We ran HSE06 on TaNb2C3 (space group P4/nmm) and found that its computed band gap is 0.00 eV.